DFT results

r²SCAN+rVV10 predicts that a free-standing (0001) film of 6 cation layers cut from wurtzite (P63mc) ZnO (2×2 cell, with 3 × (OH⁻ added on the positive face and H⁺ added on the negative face) per 36 Å² cell) (remark: not checked against measurements) has a ⟨q$_{Bader}$⟩ of cations in cation layer 1 (numbered from the surface that P points to) of 1.35 e, a ⟨q$_{Bader}$⟩ of cations in cation layer 2 (numbered from the surface that P points to) of 1.27 e, a ⟨q$_{Bader}$⟩ of cations in cation layer 3 (numbered from the surface that P points to) of 1.26 e, a ⟨q$_{Bader}$⟩ of cations in cation layer 4 (numbered from the surface that P points to) of 1.26 e, a ⟨q$_{Bader}$⟩ of cations in cation layer 5 (numbered from the surface that P points to) of 1.25 e and a ⟨q$_{Bader}$⟩ of cations in cation layer 6 (numbered from the surface that P points to) of 1.24 e.